First-principles data

With PBEsol, we obtain for K$_2$LaYO$_4$ in P2/m, no. 10 (+2.25% shear strain between [010] and [001]) (remark: without LO-TO splitting) a top optical phonon of 479 cm⁻¹.